Tl3SbS3 [No. 160] / r2SCAN+rVV10 / formation energy -0.37 eV per atom
Cs2MnCl5 (cesium manganese chloride) [No. 123] / r2SCAN+U / formation energy -1.85 eV per atom